| Compound | Case | Functional | Electron affinity (EA) [eV] |
|---|---|---|---|
| scheelite HfGeO4 (001) | 7.9 Å film | PBE | 4.12 |